| compound | space group | case | functional | remark | result |
|---|---|---|---|---|---|
| WSi2 | I4/mmm | F on Si's site | r²SCAN | - | ΔV_rel, 225-site supercell 1.9 Å3; nearest defect atom–W distance 2.12 Å; distance of the F defect atom from the centre of its site 0.55 Å; QTAIM charge of the F defect atom -0.79 e |
| transition structure for the gas-phase conversion of SiCl(CH₃)₃ and Si(CH₃)(OSiH₃)₃ into Si(CH₃)₄ and SiCl(OSiH₃)₃ | - | singlet path, step 2 of 2; second reactant: a molecular model of a methyl; surface modeled: a low-k organosilicate | ωB97X-D3(BJ) | another of the model's groups binds in the highest saddle, which may lie too low | distance between the Si and Cl atoms that become bonded in the reaction 2.55 Å; Mayer bond order of the new Si–Cl bond made by the reaction 0.52 |
| amorphous hydrogenated silicon-rich nitride (SiN:H) with 13 atomic percent hydrogen (simulation cell Si₅₂N₅₆H₁₆) | - | reaction Si-Si + H2O → Si-OH + H-Si of one molecule with one Si-Si bond, at one 2.5 Å bond picked as typical, with the attacked Si bonded to 3 N and 1 Si, and the leaving Si to 3 N and 1 Si at angles of 81°, 109° and 133° to the bond, with the molecule beside it, before it reacts | r2SCAN+rVV10 | the glass is a bond-switching model | QTAIM charge of the attacked Si center 2.16 e; Bader charge on the leaving Si atom 2.36 e; net atomic charge of the molecule's O from Bader analysis -1.28 e; Bader charge on the transferred H atom 0.63 e |
| Ga₂O₃(010) (β phase, bare surface) | - | reaction Ga(CF3COO)2* + CF3COOH(g) → Ga(CF3COO)3* + H* (on O) at a top Ga atom (originally bonded to 3 O), 1.37 nm² cell | rev-vdW-DF2//r2SCAN+rVV10 | not checked against measurements; a state may be metastable; crowded by its periodic images; the surface is metastable, as it has a lower form | energy of reaction for ligand uptake -1.78 eV |
| platinum ad-atom on a single freestanding sheet of 2H-phase WSe₂ | - | - | HSE06 | - | lowest-energy charge state for a mid-gap Fermi level 0.00 e; only thermodynamically stable charge state 0.00 e |
| a-Al₂O₃ (7.2 OH/nm²) | - | reaction GaCl3 → GaCl2* + Cl*, 1.11 nm² cell, gas at 10 Pa | transition-state theory on optB88-vdW//r2SCAN+rVV10 | r2SCAN+rVV10 missed its lab check on sticking probabilities; a higher saddle may lie on the way; includes a surface proton's move; one patch of a glass that a learned potential made; other bonds change too; the product can fall back, so it assumes a further step that takes 1 s; the slab has a lower form | lg(r_net / s⁻¹) per site, competing pathways excluded, T = 150 °C -4.4; lg(r_net / s⁻¹) per site, competing pathways excluded, T = 250 °C -3.6; lg(r_net / s⁻¹) per site, competing pathways excluded, T = 350 °C -3.1; lg(r_net / s⁻¹) per site, competing pathways excluded, T = 450 °C -3.0 |
| the gas-phase reaction Ru(chd)(CO)2 + cyclo[NHSiH2NHSiH2] → RuH(cyclo[NSiH2NHSiH2])(chd)(CO)2 | - | second reactant: a molecular model of a silazane ring of two Si; surface modeled: silicon nitride; chd: 1,3-cyclohexadiene | transition-state theory with Eckart tunneling on r2SCAN-D4//ωB97X-D3(BJ) | not checked against measurements; the pair has a much lower bound form, so the molecule may stay on the site instead; a structure keeps a stray imaginary mode | log10 of the high-pressure-limit rate constant (cm³ molecule⁻¹ s⁻¹) at 100 °C -24.1; log10 of the high-pressure-limit rate constant (cm³ molecule⁻¹ s⁻¹) at 200 °C -22.3; log10 of the high-pressure-limit rate constant (cm³ molecule⁻¹ s⁻¹) at 300 °C -21.1; log10 of the high-pressure-limit rate constant (cm³ molecule⁻¹ s⁻¹) at 400 °C -20.2 |
| atomic P on the Si-terminated C54-TiSi2(111) surface | - | axes a < b < c, 1.5 P atoms/nm², most stable site | BEEF-vdW on rescaled rev-vdW-DF2 geometries | the same calculation in rev-vdW-DF2 missed its lab check on pure metals; the clean surface is partly reconstructed | adsorption energy for PH₃(g) + * → P* + 3/2 H₂(g) (negative if exothermic) -0.77 eV |
| reactant complex of the gas-phase abstraction Ir(acac)(CO)2 + Cl → Ir(CH3C(O)CHC(CH2)O)(CO)2 + HCl | - | doublet; acac: acetylacetonate | PW6B95-D3(BJ)//ωB97X-D3(BJ) | not checked against measurements | enthalpy at 298 K with respect to the infinitely separated reactants -155.0 kJ mol⁻¹ |
| W | Im-3m | interstitial N at the 1/2⟨111⟩ screw dislocation, Burgers vector 1/2⟨111⟩, line along ⟨111⟩, one defect per 8.2 Å of line | PBEsol | - | dNN(N) in the bulk 1.92 Å; Löwdin charge of N in the bulk -0.62 e |
| an isolated pair of neutral Al and Cl atoms | - | lowest electronic state found, relative to the separate atoms | scalar-relativistic CCSD(T) | not checked against measurements | interatomic potential energy U(r) at r = 0.9 Å 91.11 eV; interatomic potential energy U(r) at r = 1 Å 62.54 eV; interatomic potential energy U(r) at r = 1.1 Å 41.76 eV; interatomic potential energy U(r) at r = 1.2 Å 26.32 eV; interatomic potential energy U(r) at r = 1.3 Å 15.28 eV; interatomic potential energy U(r) at r = 1.4 Å 7.717 eV |
| amorphous InGaZnO₄ with a low mass density of 5.24 g cm⁻³ | - | O atom (neighbours Ga at 1.87 Å (which has 4 O), Zn at 2.08 Å (4 O), Zn at 2.13 Å (4 O), In at 2.19 Å (6 O)), defect-free, quenched sample 2, 1 eV broadening, energy scale calibrated to ZnO's measured peak | r2SCAN with half a core hole | such values missed their lab check; a learned potential made the glass | oxygen K-edge XAS onset (0.25 Mb cross-section threshold) 532.20 eV; spectral centroid Ec of the oxygen K-edge absorption in the range 528 to 548 eV 538.69 eV; location of the 1st of 3 maxima in the O K-edge absorption cross-section 534.5 eV; hν at the 2nd of 3 O K-edge absorption maxima 537.0 eV; energy of the 3rd of 3 peaks in the O K-edge XAS spectrum 539.7 eV |
| Cl–Si(100)(2×1) with one Si–Cl bond per dimer atom | - | O atom (bonded to Ru; one of 2 alike) of intact adsorbed RuO4, coverage 0.85 per nm² | HSE06 ΔSCF on r2SCAN+rVV10 geometries | not checked against measurements; at best metastable, as a reacted form is lower; a bond of the surface opens; less sure, as electrons probably drifted into a level that the hole pulls down | ΔEB(O 1s) relative to Ru-bonded O in RuO₄ gas -2.74 eV |
| one K adatom on Stone-Wales-defective free-standing graphene | - | where it lands, in a periodic sheet of 72 atoms | r2SCAN+rVV10 | - | WF, atom side 3.01 eV |
| the reaction Al(Me-amd)(C2H5)2* → Al(C2H5)2* + Me-amd* on Al/Co-terminated CoAl(110) | - | Me-amd: N,N'-dimethylacetamidinate | optB88-vdW//rev-vdW-DF2 | the same calculation in rev-vdW-DF2 missed its lab check | energy barrier for the surface reaction from the adsorbed initial state 0.09 eV; Ea,app (from the gas-phase reactant) -1.84 eV |
| Ni | Fm-3m | in shear on (001) along [100], other stresses relaxed | PBEsol | - | relative volume change at 1.4% shear strain 0.1 %; relative volume change at 3.5% shear strain 0.1 %; relative volume change at 7% shear strain 0.5 %; relative volume change at 10.5% shear strain 0.8 %; relative volume change at 12.2% shear strain 1.1 %; relative volume change at 14% shear strain 1.3 % |
| gas-phase reaction SiMe3I → SiMe3 + I | - | - | a collision-limit estimate on r2SCAN-D4//PBE0-D3(BJ) | not checked against measurements | upper-bound log10 k(p→∞) at 200 °C, with k in s⁻¹ -19.2; upper-bound log10 k(p→∞) at 300 °C, with k in s⁻¹ -12.9; upper-bound log10 k(p→∞) at 400 °C, with k in s⁻¹ -8.5 |
| formation of the NH₃⁺/TiF₃⁻ ion pair in electron collisions with free TiF₃(NH₃) molecules | - | - | CCSD(T)//ωB97X-D3(BJ) | not checked against measurements; spin-contaminated | thermodynamic threshold (T = 0 K) 10.21 eV |
| F⁺ fragment ion production via e⁻ + GeF₃(OH) → GeF₂(OH) + F⁺ + 2e⁻ in the gas phase | - | - | B2GP-PLYP-D3(BJ)//ωB97X-D3(BJ) | not checked against measurements | thermodynamic threshold (T = 0 K) 22.72 eV |
| 2H-WS2 | P63/mmc | interstitial Al | DD-RSH-CAM | a lower state may be missing; this method missed its lab check | (1+/2+) CTL above the VBM 0.34 eV; (1+/2+) CTL below the CBM 1.28 eV |
| aqueous-phase reaction between NH₃ and Si(OH)₃(OB(OH)₂) producing B(OH)₂(NH₂) and Si(OH)₄ | - | undissociated molecules at 1 mol/L in pure water, no explicit solvent | LC-ωPBE-D3(BJ)/SMD//B3LYP-D4 | checked against only a few measurements | Gibbs free energy of reaction at 25 °C 14.0 kJ mol⁻¹ |
| gas-phase ion-pair formation e⁻ + Ni(C2Me2)(CO)2 → Ni(CO)2⁻ + MeC≡CMe⁺ + e⁻ | - | C2Me2: 2-butyne | ωB97M-V//ωB97X-D3(BJ) | not checked against measurements; the double hybrid and the other functionals disagree | thermodynamic threshold (T = 0 K) 10.24 eV |
| the gas-phase addition WO2Cl2 + NH3 → W(NH2O)(OH)Cl2 | - | - | r2SCAN-D4 on a saddle from the learned potential OrbMol-v2 | not checked against measurements; DFT didn't confirm this saddle; strong spin-orbit coupling is left out | ΔEel(separated reactants → TS) for step 1 of 2 on the singlet potential energy surface 404.8 kJ mol⁻¹ |
| a free-standing (001) film of 6 cation layers cut from polar orthorhombic (Pca21) HfO2 | - | polar axis c, at -3% biaxial strain, bare, faces named by its polarization as cut | HSE06 on r2SCAN+rVV10 geometries | not checked against measurements; the film left that phase as it relaxed, and what it became depends on the search | slab excess energy over the equally strained bulk, divided by the combined area of both faces 1.421 J m-2; E − E_bulk(monoclinic P21/c, unstrained) 540.5 meV per cation; electron potential energy in vacuum outside the positive polar surface minus that outside the negative one -0.02 eV |